{"compound": "tetragonal AcNbO4", "space_group": "I41/a", "method": "HSE06", "theoretical minimum direct band gap [eV]": 6.07, "theoretical SOC-corrected band gap [eV]": 6.01}
{"compound": "Ge3Sb2O9", "space_group": "P63/m", "method": "r2SCAN+rVV10", "formation energy [eV per atom]": -1.7}